{"compound": "surface reaction Ir(CH₂CHCH₂)₂(CH₂CCH₂)_ads → Ir(CH₂CHCH₂)₂_ads + CH₂CCH₂_ads over Ir(111)", "method": "harmonic transition-state theory on r2SCAN+rVV10//rev-vdW-DF2", "remark": "the same calculation in rev-vdW-DF2 missed its lab check on barriers; only an estimate, as no saddle converged; further bonds break past the saddle", "log10 of the forward rate coefficient in s⁻¹ at 200 °C": 12.9, "log10 of the forward rate coefficient in s⁻¹ at 300 °C": 12.8, "log10 of the forward rate coefficient in s⁻¹ at 400 °C": 12.8, "log10(k_rev/s⁻¹) at 300 °C, per site at unit coverages": 8.6}
{"compound": "reaction MoCp(CO)2(NO)* + O* → Mo(cyclo[CCHCHCHCH])(CO)2(NO)* + OH* on Mo(111)", "method": "harmonic transition-state theory on RPBE//rev-vdW-DF2", "remark": "further bonds break past the saddle", "log10 k_fwd (s⁻¹ per site, unit coverages) at 200 °C": 3.6, "log10 k_fwd (s⁻¹ per site, unit coverages) at 300 °C": 5.2, "log10 k_fwd (s⁻¹ per site, unit coverages) at 400 °C": 6.4, "log10(k_rev/s⁻¹) at 300 °C, per site at unit coverages": 12.0}
{"compound": "reaction Ru(Me-amd)2(CO)2* → Ru(CH3NC(CH3)NCH2)(Me-amd)(CO)2* + H* on Ru(0001) precovered with 10.1 H per nm²", "system": "1.59 nm² cell, Me-amd: N,N'-dimethylacetamidinate", "method": "harmonic transition-state theory on optB88-vdW//rev-vdW-DF2", "remark": "the same calculation in rev-vdW-DF2 missed its lab check on clean surfaces' barriers; the search may have missed a lower arrangement of the layer; may be too fast, as any rise to the separated fragments isn't counted", "log10 of the forward rate coefficient in s⁻¹ at 200 °C": 4.1, "log10 of the forward rate coefficient in s⁻¹ at 300 °C": 5.5, "log10 of the forward rate coefficient in s⁻¹ at 400 °C": 6.5}
{"compound": "reaction (Cp)* → cyclo[CCHCHCHCH]* + H* on Si-terminated C54-TiSi2(111)", "method": "harmonic transition-state theory on rev-vdW-DF2", "remark": "this method missed its lab check on barriers; the surface itself rearranges", "log10 of the forward rate coefficient in s⁻¹ at 200 °C": 4.0, "log10 of the forward rate coefficient in s⁻¹ at 300 °C": 5.7, "log10 of the forward rate coefficient in s⁻¹ at 400 °C": 6.9, "log10(k_rev/s⁻¹) at 300 °C, per site at unit coverages": 6.0}
{"compound": "SiF_ads + H_ads -> HF_ads + Si_ads on NiSi₂(111) (Si-terminated)", "method": "harmonic transition-state theory on rev-vdW-DF2", "remark": "this method missed its lab check on barriers", "log10 k_fwd (s⁻¹ per site, unit coverages) at 200 °C": -4.9, "log10 k_fwd (s⁻¹ per site, unit coverages) at 300 °C": -1.8, "log10 k_fwd (s⁻¹ per site, unit coverages) at 400 °C": 0.4, "log10(k_rev/s⁻¹) at 300 °C, per site at unit coverages": 5.9}
{"compound": "reaction step from RhCl(PF₃)₂* and AlH₃* to Rh(PF₃)₂* and AlH₃Cl* on the Rh(111) facet", "method": "harmonic transition-state theory on RPBE//rev-vdW-DF2", "log10 k_fwd (s⁻¹ per site, unit coverages) at 200 °C": 9.2, "log10 k_fwd (s⁻¹ per site, unit coverages) at 300 °C": 9.7, "log10 k_fwd (s⁻¹ per site, unit coverages) at 400 °C": 10.1, "log10(k_rev/s⁻¹) at 300 °C, per site at unit coverages": -1.7}
{"compound": "the reaction C2H5* → CH3CH* + H* on Si-terminated hexagonal MoSi2(10-11)", "method": "harmonic transition-state theory on r2SCAN+rVV10//rev-vdW-DF2", "remark": "the same calculation in rev-vdW-DF2 missed its lab check on barriers", "log10 of the forward rate coefficient in s⁻¹ at 200 °C": 4.8, "log10 of the forward rate coefficient in s⁻¹ at 300 °C": 6.1, "log10 of the forward rate coefficient in s⁻¹ at 400 °C": 7.0, "log10(k_rev/s⁻¹) at 300 °C, per site at unit coverages": 4.7}
{"compound": "the reaction Al(N(CH3)2)2(Cp)* → Al(N(CH3)2)(Cp)* + N(CH3)2* on Al-terminated Al3Ta(110)", "method": "harmonic transition-state theory on r2SCAN+rVV10//rev-vdW-DF2", "remark": "the same calculation in rev-vdW-DF2 missed its lab check on barriers", "log10 of the forward rate coefficient in s⁻¹ at 200 °C": 6.6, "log10 of the forward rate coefficient in s⁻¹ at 300 °C": 7.8, "log10 of the forward rate coefficient in s⁻¹ at 400 °C": 8.6, "log10(k_rev/s⁻¹) at 300 °C, per site at unit coverages": 6.4, "log₁₀ of the surface reaction probability per collision from the gas phase at 300 °C": 0.0}
{"compound": "dissociation of adsorbed SiBrCl₃ into SiBrCl₂* and Cl* on Si-terminated t-WSi₂(112) (tetragonal)", "method": "harmonic transition-state theory on r2SCAN+rVV10//rev-vdW-DF2", "remark": "the same calculation in rev-vdW-DF2 missed its lab check on barriers; a lower path, on which other bonds change too, may exist", "log10 of the forward rate coefficient in s⁻¹ at 200 °C": 4.8, "log10 of the forward rate coefficient in s⁻¹ at 300 °C": 6.4, "log10 of the forward rate coefficient in s⁻¹ at 400 °C": 7.4, "log10(k_rev/s⁻¹) at 300 °C, per site at unit coverages": -8.4, "log₁₀ of the surface reaction probability per collision from the gas phase at 300 °C": -6.5}
{"compound": "surface reaction C₂H₅_ads → CH₃_ads + CH₂_ads at the Al/Rh-terminated (110) surface of RhAl", "method": "harmonic transition-state theory on RPBE//rev-vdW-DF2", "log10 of the forward rate coefficient in s⁻¹ at 200 °C": -3.1, "log10 of the forward rate coefficient in s⁻¹ at 300 °C": -0.4, "log10 of the forward rate coefficient in s⁻¹ at 400 °C": 1.4, "log10(k_rev/s⁻¹) at 300 °C, per site at unit coverages": 6.1}
{"compound": "reaction of adsorbed MoNF₄ with adsorbed H to produce adsorbed MoNF₃ and HF on the Mo/N-terminated (001) surface of β-Mo₂N", "method": "harmonic transition-state theory on optB88-vdW//rev-vdW-DF2", "remark": "the same calculation in rev-vdW-DF2 missed its lab check on barriers", "log10 k_fwd (s⁻¹ per site, unit coverages) at 200 °C": -3.0, "log10 k_fwd (s⁻¹ per site, unit coverages) at 300 °C": 0.0, "log10 k_fwd (s⁻¹ per site, unit coverages) at 400 °C": 2.1, "log10(k_rev/s⁻¹) at 300 °C, per site at unit coverages": 7.8}
{"compound": "SiH₂OC(CF₃)(CHC(CF₃)(O))(ads) → SiHOC(CF₃)(CHC(CF₃)(O))(ads) + H(ads) on Cu(111)", "method": "harmonic transition-state theory on RPBE//rev-vdW-DF2", "log10 of the forward rate coefficient in s⁻¹ at 200 °C": 1.2, "log10 of the forward rate coefficient in s⁻¹ at 300 °C": 3.1, "log10 of the forward rate coefficient in s⁻¹ at 400 °C": 4.5, "log10(k_rev/s⁻¹) at 300 °C, per site at unit coverages": 11.6}